{"formula": "gas-phase reaction Ir(Me-amd)(CO)2 → Ir(Me-amd)(CO) + CO", "case": "Me-amd: N,N'-dimethylacetamidinate", "xc": "a collision-limit estimate on ωB97M-V//PBE0-D3(BJ) with Lindemann falloff", "remark": "not checked against measurements", "upper bound on the rate constant as log10(k/s⁻¹), 300 °C, 100 Pa N₂": -5.8}
{"formula": "gaseous triphenylbismuth (BiPh3)", "case": "C atom (bonded to H and 2 C; the 3rd highest in binding energy of 3 such; one of 6 alike), free molecule", "xc": "r²SCAN on r²SCAN+rVV10 geometries", "ground-state Bader charge of C [e]": 0.09, "Bader charge of C with the core hole (hole charge included) [e]": -1.24, "range of initial-state C 1s core-level shifts among like atoms (max − min) [eV]": 0.11}
{"formula": "amorphous HfO2 with 6.7 OH per nm²", "case": "reaction O-H* + HfI4 → O-HfI3* + HI at a full inhibitor layer of ethanol (bound by EtOH + OH* → C2H5O* + H2O; 5.9 per nm²), 1.19 nm² cell", "xc": "optB88-vdW//r²SCAN+rVV10", "remark": "not checked against measurements; a lower path may exist; an unconfirmed saddle; one patch of a glass that a learned potential made", "ΔETS (vs. separated reactants) [eV]": 0.24, "transition-state energy relative to the adsorbed state [eV]": 1.15, "shift of the transition-state energy by the inhibitor, inhibited less uninhibited surface, each at its best site [eV]": 2.21}
{"formula": "beta-gallium(III) oxide", "sg": "C2/m, no. 12", "case": "O-site P, charge +2, spin 1/2, on the O site with 3 Ga at a mean 1.91 Å, about C1 symmetry, nucleus: O with 3 Ga at 1.82 to 1.92 Å, 3.07 Å from the atom with the most spin", "xc": "DD-PBE0 on HSE06 geometries", "remark": "this charge is never the stable one", "a_iso(¹⁷O) [MHz]": -13.2, "b(¹⁷O) in A∥ = a + 2b [MHz]": -5.07, "electric quadrupole interaction constant eQV_zz/h of O-17 [MHz]": 6.63, "Voronoi spin population of the atom [electrons]": 0.031}